Computed values

At the r²SCAN+D3(BJ) level, a neutral selenium-on-sulfur antisite (next to 3 Ta) in Hf2TaS2Se4 (P3m1) (supercell of 36 atoms) shows a mean outward displacement of first-shell atoms from the defect site of 0.064 Å and a maximum change in position of a host atom of 0.067 Å. At the r²SCAN+D3(BJ) level, a neutral S-on-Sn antisite (next to 3 S and 3 Se) in Sn2Ge2S3Se5 (P3m1) (36-atom cell) shows a mean outward displacement of first-shell atoms from the defect site of -0.073 Å and a maximum change in position of a host atom of 0.152 Å. According to r²SCAN+rVV10, a neutral vacancy on the oxygen sublattice in Ge2OF4 (Cc) (supercell of 28 atoms) has a mean outward displacement of first-shell atoms from the defect site of -0.291 Å and a maximum change in position of a host atom of 0.433 Å. According to r2SCAN, a neutral molybdenum-on-zinc antisite in MoZn3 (Pm-3m) (supercell of 32 atoms) has a mean outward displacement of first-shell atoms from the defect site of 0.002 Å and a maximum change in position of a host atom of 0.037 Å. At the r2SCAN level, a neutral silicon-on-zinc antisite in SrZn4Si3 (P4/mmm) (supercell of 32 atoms) shows a mean outward displacement of first-shell atoms from the defect site of -0.034 Å and a maximum change in position of a host atom of 0.119 Å. At the PBEsol level, a neutral copper-on-nickel antisite in PdNiCu (I4mm) (supercell of 27 atoms) shows a mean outward displacement of first-shell atoms from the defect site of 0.013 Å and a maximum change in position of a host atom of 0.054 Å. According to r2SCAN, a neutral vacancy on the silicon sublattice (site 1 of 3) in Ca2CoPt3Si4 (P-4m2) (supercell of 30 atoms) has a mean outward displacement of first-shell atoms from the defect site of 0.007 Å and a maximum change in position of a host atom of 0.061 Å. According to r2SCAN, a neutral aluminum-on-magnesium antisite (6-fold site) in ordered MgGa0.5Al1.5O4 (R3m) (supercell of 56 atoms) has a mean outward displacement of first-shell atoms from the defect site of -0.116 Å and a maximum change in position of a host atom of 0.127 Å. At the r2SCAN level, a neutral Sb vacancy (site 2 of 4) in InGa4AlSb6 (Cm) (36-atom cell) shows a mean outward displacement of first-shell atoms from the defect site of -0.231 Å and a maximum change in position of a host atom of 0.737 Å. At the r2SCAN level, a neutral vacancy on the silver sublattice in AgMnInTe3 (P1) (supercell of 36 atoms) shows a mean outward displacement of first-shell atoms from the defect site of -0.186 Å and a maximum change in position of a host atom of 0.243 Å. According to r2SCAN, a neutral arsenic-on-copper antisite (4-fold site) in Ba2MgCu3As4 (P-4m2) (supercell of 30 atoms) has a mean outward displacement of first-shell atoms from the defect site of 0.218 Å and a maximum change in position of a host atom of 0.276 Å. At the PBEsol level, a neutral vacancy on the indium sublattice in UPdIn (P31m) (supercell of 27 atoms) shows a mean outward displacement of first-shell atoms from the defect site of -0.085 Å and a maximum change in position of a host atom of 0.201 Å. At the r2SCAN level, a neutral vacancy on the oxygen sublattice (site 2 of 4) in WRuIr2O8 (Cmm2) (supercell of 24 atoms) shows a mean outward displacement of first-shell atoms from the defect site of -0.144 Å and a maximum change in position of a host atom of 0.225 Å. At the r2SCAN level, a neutral Zn vacancy (site 1 of 5) in CdZn5S5Se (Cm) (36-atom cell) shows a mean outward displacement of first-shell atoms from the defect site of -0.052 Å and a maximum change in position of a host atom of 0.312 Å. At the r2SCAN level, a neutral vacancy on the palladium sublattice (12-fold site) in Y2Pd6B (P4/mmm) (supercell of 36 atoms) shows a mean outward displacement of first-shell atoms from the defect site of -0.018 Å and a maximum change in position of a host atom of 0.196 Å. At the PBEsol level, a neutral Bi vacancy (site 2 of 3) in La4Zn3Bi8 (Fmm2) (30-atom cell) shows a mean outward displacement of first-shell atoms from the defect site of -0.035 Å and a maximum change in position of a host atom of 0.181 Å. According to r2SCAN, a neutral vacancy on the tellurium sublattice (next to 2 Sn, 1 Te and 1 Ti) in TiSn3S4Te4 (C2/m) (supercell of 36 atoms) has a mean outward displacement of first-shell atoms from the defect site of 0.037 Å and a maximum change in position of a host atom of 0.515 Å. At the r2SCAN level, a neutral vacancy on the manganese sublattice in Na2MnNiO4 (P2/m) (supercell of 32 atoms) shows a mean outward displacement of first-shell atoms from the defect site of 0.246 Å and a maximum change in position of a host atom of 0.373 Å. According to r2SCAN, a neutral vacancy on the rhodium sublattice in Mg3RhAg (Cmcm) (supercell of 30 atoms) has a mean outward displacement of first-shell atoms from the defect site of 0.028 Å and a maximum change in position of a host atom of 0.081 Å. At the r2SCAN level, a neutral indium-on-palladium antisite (next to 3 Hf, 3 In, 4 Pd and 1 Zr) in ordered Hf0.5Zr0.5Pd2In (P-6m2) (supercell of 32 atoms) shows a mean outward displacement of first-shell atoms from the defect site of 0.078 Å and a maximum change in position of a host atom of 0.252 Å. According to PBEsol, a neutral vacancy on the manganese sublattice in manganese dioxide (MnO2) (Pnnm) (supercell of 24 atoms) has a mean outward displacement of first-shell atoms from the defect site of 0.126 Å and a maximum change in position of a host atom of 0.178 Å. According to r2SCAN, a neutral vacancy on the gallium sublattice in Ba3GaO5 (I4/mcm) (supercell of 36 atoms) has a mean outward displacement of first-shell atoms from the defect site of -0.528 Å and a maximum change in position of a host atom of 0.752 Å. At the r2SCAN level, a neutral vacancy on the molybdenum sublattice in MoPd4 (R-3m) (supercell of 35 atoms) shows a mean outward displacement of first-shell atoms from the defect site of -0.029 Å and a maximum change in position of a host atom of 0.102 Å. According to r2SCAN, a neutral Pt-on-Ni antisite (next to 4 Fe, 3 Mn, 4 Ni and 1 Pt) in MnFe2Pt2Ni5 (C2/m) (30-atom cell) has a mean outward displacement of first-shell atoms from the defect site of 0.046 Å and a maximum change in position of a host atom of 0.082 Å. At the r2SCAN level, a neutral Al vacancy (next to 4 Cu and 4 Rh) in Rh3CuAl4 (Pmmm) (32-atom cell) shows a mean outward displacement of first-shell atoms from the defect site of -0.074 Å and a maximum change in position of a host atom of 0.153 Å. According to PBEsol, a neutral vacancy on the magnesium sublattice in ordered Mg0.5Zn0.5Ga3 (P4/mmm) (supercell of 32 atoms) has a mean outward displacement of first-shell atoms from the defect site of -0.096 Å and a maximum change in position of a host atom of 0.163 Å. At the r2SCAN level, a neutral nitrogen-on-carbon antisite in Cs2LiCoC6N6 (Fm-3m) (supercell of 32 atoms) shows a mean outward displacement of first-shell atoms from the defect site of 0.336 Å and a maximum change in position of a host atom of 0.822 Å. According to r2SCAN, a neutral Pb vacancy (site 2 of 3) in Pb3Sn2SeTe4 (Cm) (30-atom cell) has a mean outward displacement of first-shell atoms from the defect site of 0.096 Å and a maximum change in position of a host atom of 0.183 Å. At the r2SCAN level, a neutral Se vacancy (site 1 of 8) in Cd7HgSe8 (P3m1) (48-atom cell) shows a mean outward displacement of first-shell atoms from the defect site of -0.486 Å and a maximum change in position of a host atom of 0.832 Å. According to r2SCAN, a neutral vacancy on the scandium sublattice (14-fold site) in Sc4Zn3Al (R-3m) (supercell of 32 atoms) has a mean outward displacement of first-shell atoms from the defect site of -0.057 Å and a maximum change in position of a host atom of 0.270 Å. According to r2SCAN, a neutral vacancy on the lead sublattice (site 1 of 4) in Pb7SeTe6 (P-1) (supercell of 28 atoms) has a mean outward displacement of first-shell atoms from the defect site of -0.006 Å and a maximum change in position of a host atom of 0.213 Å. According to r2SCAN, a neutral Ru vacancy (next to 8 Ru and 4 W) in W2Ru5Ir (I4/mmm) (32-atom cell) has a mean outward displacement of first-shell atoms from the defect site of -0.021 Å and a maximum change in position of a host atom of 0.024 Å.